Computed values

formula; system; method; remark; result
reaction Ru(dmbd)(CO)2* → Ru(CO)2* + dmbd* on Ru(0001); dmbd: 2,3-dimethylbutadiene; r2SCAN+rVV10//rev-vdW-DF2; "the same calculation in rev-vdW-DF2 missed its lab check; an earlier saddle may be higher; only an estimate, as no saddle converged"; activation barrier from the adsorbed reactant 1.35 eV
splitting of surface-bound N₂H₄ into 2 surface-bound NH₂ fragments on the (111) face of rhodium already carrying 3.0 CH₂CHCH₂ per square nanometer; 1.01 nm² cell; optB88-vdW//rev-vdW-DF2; the same calculation in rev-vdW-DF2 missed its lab check on clean surfaces' barriers; "activation barrier from the adsorbed reactant 0.33 eV; reverse activation barrier from the separately adsorbed products 1.72 eV; energy of the transition state less that on the clean surface, both relative to the gas 0.49 eV"
the reaction SiHF2* → SiF2* + H* on Mo(111); -; optB88-vdW//rev-vdW-DF2; the same calculation in rev-vdW-DF2 missed its lab check; activation barrier from the adsorbed reactant 0.31 eV
bond scission of adsorbed HCOOH that gives CHOH* and O* on iridium (111); -; r2SCAN+rVV10//rev-vdW-DF2; the same calculation in rev-vdW-DF2 missed its lab check; "activation barrier from the adsorbed reactant 0.94 eV; energy of the transition state relative to the gas-phase reactant -0.02 eV"
reaction CH* → C* + H* on Al-terminated θ-CuAl2(001); -; rev-vdW-DF2; this method missed its lab check; activation barrier from the adsorbed reactant 2.21 eV
dissociation of adsorbed cyclo[CH(SiH₃)CHCHCHCH] into adsorbed Cp and SiH₃ on the Si-terminated (101̄1) surface of hexagonal MoSi₂; -; r2SCAN+rVV10//rev-vdW-DF2; "the same calculation in rev-vdW-DF2 missed its lab check; the surface itself rearranges"; "activation barrier from the adsorbed reactant 1.58 eV; energy of the transition state relative to the gas-phase reactant 0.22 eV"
loss of one H atom from adsorbed CHNH₂ to the surface, forming CHNH* and H*, on Si-terminated TiSi₂ (C54) (111); -; RPBE//rev-vdW-DF2; -; activation barrier from the adsorbed reactant 1.12 eV
surface reaction Mo(NH₃)Cl₄(ads) → MoCl₄(ads) + NH₃(ads) on Mo/N-terminated β-Mo₂N(001); -; RPBE//rev-vdW-DF2; only an estimate, as no saddle converged; activation barrier from the adsorbed reactant 0.81 eV
the reaction NiI* → Ni* + I* on Al/Ni-terminated NiAl(110); -; RPBE//rev-vdW-DF2; -; activation barrier from the adsorbed reactant 0.44 eV
*SiClF → *SiCl + *F on NbSi₂(101̄2) (Si-terminated); -; rev-vdW-DF2; "this method missed its lab check; the surface itself rearranges"; activation barrier from the adsorbed reactant 0.42 eV
the reaction CH3CH2C(O)CCHCHCH* → CH3CH2C(O)CCHCHC* + H* on Co(0001); -; r2SCAN+rVV10//rev-vdW-DF2; "the same calculation in rev-vdW-DF2 missed its lab check; its magnetic state may differ from rev-vdW-DF2's"; activation barrier from the adsorbed reactant 0.59 eV
the reaction (CH3)2NNH2* → N(CH3)2* + NH2* on Cu(111); -; optB88-vdW//rev-vdW-DF2; the same calculation in rev-vdW-DF2 missed its lab check; "activation barrier from the adsorbed reactant 0.81 eV; energy of the transition state relative to the gas-phase reactant -0.14 eV"
*CH₂N → *HCN + *H on CoSi₂(111) (Si-terminated); -; RPBE//rev-vdW-DF2; -; activation barrier from the adsorbed reactant 1.31 eV
the reaction CH2OH* → CHOH* + H* on Si-terminated MnP-type RhSi(011) (axes b < a < c); -; optB88-vdW//rev-vdW-DF2; the same calculation in rev-vdW-DF2 missed its lab check; activation barrier from the adsorbed reactant 0.88 eV